When 5-atom tungsten nucleus on α-cristobalite SiO2(101) bearing 4.9 single (non-geminal) silanols per nm² (most stable cluster geometry obtained, surface reaction not included) is calculated with rev-vdW-DF2 (remark: the same calculation in r2SCAN+rVV10 missed its lab check; may include a change of the surface itself; rests on an intact structure that is metastable against reacting with the surface), the binding energy per atom against isolated adatoms (positive if bound) is 4.56 eV, the energy per atom relative to the bulk metal is 3.57 eV, the binding energy per atom against free atoms (positive if bound) is 5.16 eV and the energy to split into adsorbed clusters of 3 and 2 atoms is 7.07 eV.